1. Mg3Cu2Zn2P4 (space group P-3m1), neutral Cu-on-Zn antisite, 33-atom cell: r2SCAN average nearest-neighbor outward relaxation at the defect site -0.037 angstrom, maximum host-atom displacement 0.648 angstrom
2. ordered Ta₀.₂₅Nb₀.₇₅Ni₂Cu (space group No. 42): r2SCAN E_f -0.18 eV/atom
3. La₂Pt₄Al₃Sn (space group No. 115), zinc at the aluminum position (4-fold site), with 16.7% zinc: PBEsol DOS near E_F (about ±0.4 eV) 0.582 states/eV per atom
4. Mn3Fe (space group I4/mmm), (100) surface, 8.7 Å film: PBEsol (remark: doubtful) γ_surf 3.46 J/m²